Within DFT (PBEsol), ReCr$_5$ (space group P$\bar{1}$, triclinic) is found to have a bulk modulus B$_0$ of 300 GPa. Within PET-OMat-S (machine-learned potential), Co$_7$CuAg$_2$ (space group Amm2, orthorhombic) is found to have a bulk modulus B$_0$ of 131 GPa. ScZrNi4Al2 (space group P-6m2) was studied in PET-OMat-S (machine-learned potential), where its bulk modulus B$_0$ equals 132 GPa. Mg$_4$NiCu$_2$ (space group R$\bar{3}$m, rhombohedral) was studied in SevenNet-l3i5 (machine-learned potential), where its bulk modulus B$_0$ equals 61 GPa. Within DFT (PBEsol), K2HfH2F4 (space group Amm2) is found to have a bulk modulus B$_0$ of 55 GPa. Within PET-MAD-S 1.6 (machine-learned potential), RhAuGa3 (space group C2/m) (remark: doubtful) is found to have a bulk modulus B$_0$ of 107 GPa. CoAl$_3$ (space group P$\bar{3}$m1, trigonal) was studied in DFT (PBEsol), where its bulk modulus B$_0$ equals 112 GPa. Sc8Ta (space group I4/mmm) was studied in PET-MAD-S 1.6 (machine-learned potential), where its bulk modulus B$_0$ equals 49 GPa. Within DFT (PBEsol), Pd$_3$Si (space group I$\bar{4}$, tetragonal) is found to have a bulk modulus B$_0$ of 200 GPa. Within MACE-MPA-0 (machine-learned potential), VWAl (space group P3m1, trigonal) is found to have a bulk modulus B$_0$ of 218 GPa. Within PET-MAD-S 1.6 (machine-learned potential), Ca3TaNb3N8 (space group R-3m) is found to have a bulk modulus B$_0$ of 186 GPa. TaNb$_3$Mn$_2$Ru$_6$ (space group I4mm, tetragonal) was studied in MACE-MPA-0 (machine-learned potential), where its bulk modulus B$_0$ equals 213 GPa. Within DFT (PBEsol), MnNi$_2$Al$_3$ (space group P4/mmm, tetragonal) is found to have a bulk modulus B$_0$ of 162 GPa. Within MEAM (force field), Co5Cu (space group P-6m2) is found to have a bulk modulus B$_0$ of 194 GPa. Ba5Mg4In4 (space group C2/m) was studied in DFT (PBEsol) (remark: doubtful: it relaxed to a cell whose proportions differ from the given one's by over 8%), where its bulk modulus B$_0$ equals 26 GPa. Hf$_2$RuRh (space group P4/mmm, tetragonal) was studied in MACE-MPA-0 (machine-learned potential), where its bulk modulus B$_0$ equals 169 GPa. Within MACE-MPA-0 (machine-learned potential), Ti$_2$V$_2$Mn (space group I4/mmm, tetragonal) is found to have a bulk modulus B$_0$ of 134 GPa. Within DFT (PBEsol), FeGe2RuSr (space group I-4m2) is found to have a bulk modulus B$_0$ of 91 GPa. BeTlBr$_3$ (space group C2/m, monoclinic) was studied in DFT (PBEsol), where its bulk modulus B$_0$ equals 11 GPa. Hf$_2$Ti$_2$P$_5$ (space group C2/m, monoclinic) was studied in PET-MAD-S 1.6 (machine-learned potential), where its bulk modulus B$_0$ equals 108 GPa. V$_8$CrW$_3$ (space group C2/m, monoclinic) was studied in SevenNet-l3i5 (machine-learned potential), where its bulk modulus B$_0$ equals 247 GPa. Within DFT (PBEsol), Pt2Ag3 (space group R-3m) is found to have a bulk modulus B$_0$ of 182 GPa. Within DFT (PBEsol), BaNiGe (space group P4/nmm, tetragonal) is found to have a bulk modulus B$_0$ of 23 GPa. Within hybrid DFT (HSE06), TiTa$_5$Al$_2$C$_4$ (space group P$\bar{3}$m1, trigonal) is found to have a bulk modulus B$_0$ of 235 GPa. ordered Sn$_{0.125}$Ge$_{0.25}$Si$_{0.625}$ (space group P$\bar{4}$2m, tetragonal) was studied in PET-OMAD-S (machine-learned potential), where its bulk modulus B$_0$ equals 74 GPa. Within PET-OMat-S (machine-learned potential), CoMg3Zn5 (space group P-62m) is found to have a bulk modulus B$_0$ of 63 GPa. In$_2$Ga$_3$PSb$_4$ (space group R3m, rhombohedral) was studied in DFT (PBEsol), where its bulk modulus B$_0$ equals 50 GPa. U2SbN2 (space group I4/mmm) was studied in DFT (PBEsol), where its bulk modulus B$_0$ equals 116 GPa. Within PET-OMat-S (machine-learned potential), Y$_7$Ni$_2$Se$_2$ (space group Imm2, orthorhombic) is found to have a bulk modulus B$_0$ of 61 GPa. Within PET-OMat-S (machine-learned potential), TaNb$_3$C$_5$ (space group Cm, monoclinic) is found to have a bulk modulus B$_0$ of 237 GPa. Au$_5$Ag$_2$Cu (space group I4/mmm, tetragonal) was studied in EAM (force field), where its bulk modulus B$_0$ equals 144 GPa. Within DFT (PBEsol), CsRbCaCl$_4$ (space group I4mm, tetragonal) is found to have a bulk modulus B$_0$ of 20 GPa.